HSE06 gives the point defect N(C) (next to 1 Si and 3 Ti) in WTiSi3C5 [P3m1] (substitution level 1/20) (remark: doubtful: the cells may differ in a second way, such as a distortion that only some of them made, so their differences needn't come from the stated change) a substitution energy of -2.6 eV.
HSE06 gives the point defect Fe(Co) (9-fold site) in Y6Co2Zn [Immm] (substitution level 1/8) (remark: doubtful: the cells may be in different spin or electronic states, so their differences needn't come from the stated change) a substitution energy of -2.9 eV.
PBEsol predicts that Pt substituting for In in delafossite AgInO2 [R-3m] (1 in 7) has a substitution energy of 3.2 eV.
PET-OMat-S (machine-learned potential) gives the point defect Fe(Co) (next to 8 Co and 4 Rh) in Rh4Co5 [I4/mmm] (substitution level 1/15) a substitution energy of -0.1 eV.
r²SCAN gives the point defect Mn(Mo) in MoRh4 [C2/m] (substitution level 1/6) a substitution energy of -0.2 eV.
r²SCAN+D3(BJ) gives O substituting for S (3-fold site) in K2SrZn2S4 [C2/m] (1 in 24) (remark: doubtful: it includes the strain energy of another functional's geometry) a substitution energy of -0.3 eV.
LDA predicts that Tl substituting for Sn in Cs2SrSn2S4 [C2/m] (1 in 6) (remark: doubtful: it includes the strain energy of another functional's geometry) has a substitution energy of 0.6 eV.
SCAN+rVV10 predicts that the point defect W(Hf) (6-fold site) in Hf10VSnSb4 [C2] (substitution level 1/20) (remark: doubtful: it includes the strain energy of another functional's geometry) has a substitution energy of 1.1 eV.
MACE-MPA-0 (machine-learned potential) gives the point defect Na(Ag) in Ag3SO4F [P-43m] (substitution level 1/12) a substitution energy of -3.4 eV.
r²SCAN gives the point defect Ba(Sr) (site 1 of 2) in pseudowollastonite-type strontium metasilicate (substitution level 1/6) a substitution energy of 0.3 eV.
LDA gives the point defect Cd(Cu) in ScCuSnS3 [P21/m] (substitution level 1/6) (remark: doubtful: it includes the strain energy of another functional's geometry) a substitution energy of 1.3 eV.
PBEsol gives the point defect W(Sc) (9-fold site) in Sc6Ru5Sn [C2/m] (substitution level 1/12) a substitution energy of 1.2 eV.
LDA predicts that the point defect Br(Te) in Zr7Te [Fm-3m] (substitution level 1/4) (remark: doubtful: it includes the strain energy of another functional's geometry) has a substitution energy of 1.7 eV.
r²SCAN+SOC gives a vanadium atom occupying a silicon lattice site in tantalum disilicide [P3112] (substitution level 1/18) a substitution energy of 1.2 eV.
r²SCAN gives Cl substituting for S (site 1 of 2) in Pb7S3Se4 [C2/m] (1 in 9) a substitution energy of -0.2 eV.
HSE06 gives the point defect Cu(Pd) in TiPdZn2 [F-43m] (substitution level 1/8) (remark: doubtful) a substitution energy of 1.2 eV.
HSE06 predicts that the point defect As(Se) (site 2 of 3) in Pb7S4Se3 [P1] (substitution level 1/6) (remark: doubtful: it includes the strain energy of another functional's geometry) has a substitution energy of 1.5 eV.
r²SCAN predicts that the point defect F(O) (site 7 of 8) in HfTiGe2O8 [Pm] (substitution level 1/32) has a substitution energy of -0.1 eV.
PBEsol gives Sr substituting for Zr in Ruddlesden-Popper Ba2ZrO4 [I4/mmm] (1 in 5) (remark: doubtful) a substitution energy of 8.0 eV.
PBEsol gives Zr substituting for Hg in Cu2HgSnTe4 [I-42m] (1 in 4) (remark: doubtful: it includes the strain energy of another functional's geometry) a substitution energy of -0.5 eV.
optB88-vdW predicts that the point defect Sn(Mo) in A15 Mo3Al [Pm-3n] (substitution level 1/24) (remark: doubtful: it includes the strain energy of another functional's geometry) has a substitution energy of 2.8 eV.
r²SCAN gives the point defect Zn(Ge) (next to 4 Ni, 4 Pd and 1 Ti) in TiPdNi2Ge2 [P4mm] (substitution level 1/8) a substitution energy of 0.5 eV.
HSE06 predicts that the point defect Ga(Co) in Mg2FeCo3 [R-3m] (substitution level 1/12) (remark: doubtful) has a substitution energy of -0.3 eV.
MS-PBEl gives the point defect Te(Se) (3-fold site) in Sb8Se3 [C2/m] (substitution level 1/9) (remark: doubtful: it includes the strain energy of another functional's geometry) a substitution energy of 0.1 eV.